Simulation summary

compound; symmetry; case; functional; remark; result
cubic RhMnPo; F-43m; -; r2SCAN; -; bulk modulus 102 GPa
rhombohedral Nb8TaC3P5SBr; R3m; -; r²SCAN+D4; -; "exfoliation energy 22.7 meV/Å²; exfoliation energy without the dispersion term 7.7 meV/Å²"
monoclinic W7RuZr24N48; Cm; species: N2, start: crystal; r2SCAN; the crystal is unstable; mean energy to give off all its N2 4.44 eV per molecule
KAlTeSe; C2/c; against: water; G₀W₀@r²SCAN; -; computed band gap by G0W0 4.21 eV
monoclinic B5C6N5(130) slab; Cc; -; r2SCAN; may be polar; surface energy 1.87 J/m²
tetragonal RhTa; P4/mmm; -; r2SCAN; -; "spin polarisation of the current, negative for the minority spin 0.00 %; lowest plasma frequency of any direction 7.42 eV; highest plasma frequency of any direction 7.60 eV; resistivity times mean free path 6.3 10⁻¹⁶ Ω m²; resistivity times mean free path, along the best axis 6.2 10⁻¹⁶ Ω m²; resistivity times mean free path, along the worst axis 6.3 10⁻¹⁶ Ω m²"
YAgO2; R-3m; (01-12) surface, against: InP; r2SCAN; -; "semilocal ionisation energy 5.39 eV; semilocal electron affinity 2.53 eV"
trigonal Al3GeSeS; P3m1; -; r2SCAN; -; net magnetic moment 0.00 μB per atom
orthorhombic IrCaAs; Pnma; -; r2SCAN; -; net magnetic moment 0.00 μB per atom
BeAl2SiN4; I-4; -; r2SCAN; -; bulk modulus 222 GPa
tetragonal MgAs2O4; P4_2/mbc; -; HSE06; -; computed band gap 4.16 eV
NaMg4Te4I; P213; -; r²SCAN+rVV10; -; formation energy -1.04 eV per atom
cubic GaInNi8Co12NaB6; F-43m; -; r2SCAN; -; bulk modulus 202 GPa
triclinic WLaCaLiO6(01-1) slab; P-1; -; r2SCAN; -; surface energy 0.79 J/m²
triclinic Ta8CsTe12; P-1; -; r²SCAN+rVV10; -; "density 8.23 g/cm³; energy above competing phases 5 meV/atom; cohesive energy 5.13 eV/atom; states at Fermi level 0.35 per eV per atom"
ZnNb5S12; P2/c; (001) surface; r²SCAN+rVV10; -; surface energy 0.16 J/m²
monoclinic Li29MgZnO(CN2)15(NH2); Cm; -; r2SCAN; -; volume 11.8 Å³ per atom
orthorhombic KC5(001) slab; Pmmm; -; r2SCAN; on the second side of (001), next to C and K; "barrier to splitting gaseous H2 in r2SCAN 0.68 eV; transition-state energy for splitting H2 in r2SCAN 0.68 eV; energy of H2's fragments side by side in r2SCAN 0.23 eV"
rhombohedral V2B5; R-3m; -; r2SCAN; -; net magnetic moment 0.00 μB per atom
AlCr2O6; P42/mnm; -; r2SCAN; -; bulk modulus 239 GPa
trigonal Al7Ga2As9; P31m; -; r²SCAN+rVV10; -; "shear modulus 45 GPa; Young's modulus 113 GPa"
cubic ZnIr2Si; Fm-3m; -; r2SCAN; -; "density 15.15 g/cm³; energy above competing phases 103 meV/atom; cohesive energy 5.53 eV/atom; states at Fermi level 0.31 per eV per atom"
hexagonal Co16Ta3; P6_3/m; -; r2SCAN; -; formation energy -0.02 eV per atom
cubic Al2Yb3Si3O12; Ia-3d; -; r2SCAN; -; net magnetic moment 0.00 μB per atom
trigonal Sn2AuRh(10-10) slab; P-3m1; slab: large; RPBE; -; adsorption energy of CO by RPBE -0.83 eV
monoclinic Pt25Ti3; P2/m; -; r2SCAN; -; formation energy -0.43 eV per atom
tetragonal Pt3Si; P4/nmm; -; PBEsol; -; net magnetic moment 0.00 μB per atom
monoclinic Ba2TlF5; Cm; -; r²SCAN+rVV10; -; "density 5.80 g/cm³; cohesive energy 5.00 eV/atom"
RbTaO3; Pm-3m; -; HSE06; -; "computed least direct gap 3.93 eV; computed band gap with spin-orbit coupling 3.34 eV; density 8.00 g/cm³; energy above competing phases 63 meV/atom"
Sc4Hf3O12; P-1; -; r2SCAN; -; formation energy -3.73 eV per atom
rhombohedral Sn9HgSe18; R3m; -; r²SCAN+rVV10; -; net magnetic moment 0.00 μB per atom
trigonal YLiTe2(10-12) slab; P-3m1; -; r2SCAN; -; surface energy 0.38 J/m²